Simulation summary

1. IrAl [Pm-3m], point defect Re_Ir: optB86b-vdW on r2SCAN geometries (remark: not checked against measurements; may not be converged with the cell's size) solution energy (against bulk Re and bulk Ir) 0.85 eV
2. excess Ge atom dissolved in methylated organosilicate (SiCOH), one –CH3 per Si, +1 charge state, Fermi level at the middle of the gap, averaged over supercells using the most stable site in each: PBEsol on r2SCAN geometries (remark: not checked against measurements; the glass is a bond-switching model) solution energy (against bulk Ge) 3.44 eV, solution energy (against a free Ge atom) -0.71 eV
3. palladium silicide (Pd2Si) [P-62m], point defect Na_Pd, lowest-energy inequivalent site: r2SCAN (remark: not checked against measurements) solution energy (against bulk Na and bulk Pd) 0.89 eV
4. an extra Ir atom in amorphous InGaZnO4, charge -1, Fermi level at mid-gap, mean over cells' lowest sites: r2SCAN+rVV10 on r2SCAN geometries (remark: not checked against measurements; a learned potential made the glass; charge or spin leaves the guest in some cells) solution energy (against bulk Ir) 3.44 eV, solution energy (against a free Ir atom) -4.14 eV
5. Ni2Al3 [P-3m1], point defect Cd_Ni: r2SCAN (remark: not checked against measurements) solution energy (against bulk Cd and bulk Ni) 2.62 eV
6. Ta4N3 [I4/mmm], point defect Al_i, vacancy-ordered rock-salt structure: RPBE on r2SCAN geometries (remark: not checked against measurements) solution energy (against bulk Al) 5.65 eV
7. Ta2AlC [P63/mmc], Cl trapped at a vacancy of Al, Cl next to 3 Ta, including the vacancy's formation, Cl taken from Cl2 gas, removed Al referred to the pure element: PBEsol on rescaled r2SCAN geometries (remark: not checked against measurements) solution energy (without zero-point energy) 2.29 eV, solution energy (with zero-point energy from r2SCAN) 2.33 eV
8. cobalt disilicide (CoSi2) [Fm-3m], point defect F_i, lowest-energy site, F referenced to gas-phase F2: r2SCAN+rVV10 on rescaled r2SCAN geometries (remark: not checked against measurements) solution energy (without zero-point energy) -0.80 eV, solution energy (with zero-point energy from r2SCAN) -0.78 eV
9. titanium trialuminide (TiAl3) [I4/mmm], point defect Os_Ti, chemical-potential range limited by precipitation of the pure elements or by vacancies forming spontaneously, without other compounds as competing phases: optB86b-vdW on r2SCAN geometries (remark: not checked against measurements) solution energy (Ti-rich, Os from bulk Os) 0.60 eV, solution energy (Al-rich, Os from bulk Os) -1.01 eV
10. iridium monosilicide (IrSi) [Pnma], point defect Mg_Ir, chemical-potential range limited by precipitation of the pure elements or by vacancies forming spontaneously, without other compounds as competing phases: RPBE on r2SCAN geometries (remark: not checked against measurements) solution energy (Ir-rich, Mg from bulk Mg) 0.66 eV, solution energy (Si-rich, Mg from bulk Mg) -0.67 eV
11. amorphous phase of La2Si2O7, one H2 molecule, most favorable site in one cell, center to nearest glass atom 2.55 Å before insertion, shortest contact after insertion 2.25 Å for H–O: rev-vdW-DF2 on r2SCAN+rVV10 geometries (remark: not checked against measurements; a learned potential made the glass) solution energy (from the free gas, negative if bound) 0.02 eV
12. diniobium nitride (Nb2N) [P-31m], point defect Cr_i: optB86b-vdW on r2SCAN geometries (remark: not checked against measurements; it pushes an atom of N off its site) solution energy (against bulk Cr) 5.14 eV
13. TiC [Fm-3m], Y on Ti's site, rich limits set by the pure elements or spontaneous vacancies, ignoring other compounds: PBEsol on r2SCAN geometries (remark: not checked against measurements) solution energy (Ti-rich, Y from bulk Y) 2.25 eV, solution energy (C-rich, Y from bulk Y) 1.58 eV
14. TiSi2 [Fddd], Sb on Ti's site: PBEsol on r2SCAN geometries (remark: not checked against measurements) solution energy (against bulk Sb and bulk Ti) 5.22 eV
15. molybdenum disilicide (MoSi2) [I4/mmm], point defect P_i, lowest-energy site, P referenced to gas-phase P2: PBEsol on rescaled r2SCAN geometries (remark: not checked against measurements) solution energy (without zero-point energy) 4.25 eV, solution energy (with zero-point energy from r2SCAN) 4.30 eV
16. W2C [P-31m], Rh on C's site, the lowest of the inequivalent sites, rich limits set by the pure elements or spontaneous vacancies, ignoring other compounds: optB86b-vdW on r2SCAN geometries (remark: not checked against measurements) solution energy (W-rich, Rh from bulk Rh) 4.08 eV, solution energy (C-rich, Rh from bulk Rh) 4.24 eV